1. La2Mg4CoRh [Amm2]: r²SCAN mean Bader basin volume (La) 26.9 Å³, mean Bader basin volume (Mg) 12.6 Å³, mean Bader basin volume (Co) 38.6 Å³, mean Bader basin volume (Rh) 42.1 Å³
2. Ca2 Ge1 Mg2 Si1 [#187]: r²SCAN mean Bader basin volume (Ca) 15.0 Å³, mean Bader basin volume (Mg) 8.2 Å³, mean Bader basin volume (Ge) 46.1 Å³, mean Bader basin volume (Si) 46.2 Å³
3. Ru1 Si3 Sr1 [#107]: r²SCAN mean Bader basin volume (Sr) 16.8 Å³, mean Bader basin volume (Ru) 22.0 Å³, mean Bader basin volume (Si) 17.3 Å³
4. Au1 La1 O2 [#166]: r²SCAN mean Bader basin volume (La) 19.5 Å³, mean Bader basin volume (Au) 30.1 Å³, mean Bader basin volume (O) 14.0 Å³
5. Ba4 Li1 O12 Sb3 [#229]: r²SCAN mean Bader basin volume (Li) 3.4 Å³, mean Bader basin volume (Ba) 21.8 Å³, mean Bader basin volume (Sb) 9.0 Å³, mean Bader basin volume (O) 13.5 Å³
6. C20H20F6PS12 [P1]: r²SCAN+rVV10 mean Bader basin volume (C) 9.9 Å³, mean Bader basin volume (H) 6.2 Å³, mean Bader basin volume (P) 2.1 Å³, mean Bader basin volume (S) 24.0 Å³, mean Bader basin volume (F) 14.4 Å³
7. Rh1 Sc3 Y1 [#59]: r²SCAN mean Bader basin volume (Y) 21.3 Å³, mean Bader basin volume (Sc) 19.3 Å³, mean Bader basin volume (Rh) 38.1 Å³
8. BaMg3Zn [P63/mmc]: r²SCAN mean Bader basin volume (Ba) 32.3 Å³, mean Bader basin volume (Mg) 21.3 Å³, mean Bader basin volume (Zn) 42.9 Å³
9. Cl6 Cr1 Pb1 Tl1 [#149]: r²SCAN+U+rVV10 mean Bader basin volume (Tl) 32.6 Å³, mean Bader basin volume (Pb) 24.8 Å³, mean Bader basin volume (Cr) 9.2 Å³, mean Bader basin volume (Cl) 31.8 Å³
10. Al3 In8 Sr3 [#71]: r²SCAN mean Bader basin volume (Sr) 20.6 Å³, mean Bader basin volume (In) 30.1 Å³, mean Bader basin volume (Al) 21.9 Å³
11. Ti3Co2Si4 [C2/m]: r²SCAN mean Bader basin volume (Ti) 10.1 Å³, mean Bader basin volume (Co) 13.5 Å³, mean Bader basin volume (Si) 16.1 Å³
12. Br4 I2 K2 Mn1 [#12]: r²SCAN+U+rVV10 mean Bader basin volume (K) 22.5 Å³, mean Bader basin volume (Mn) 10.6 Å³, mean Bader basin volume (I) 44.4 Å³, mean Bader basin volume (Br) 36.2 Å³